DFT results

Crystal	Space group	Functional	Formation energy per atom [eV atom⁻¹]
orthorhombic RaBaCuSi	#59	r2SCAN meta-GGA	-0.23
orthorhombic Na₃AgO₂	#72	r2SCAN meta-GGA	-1.16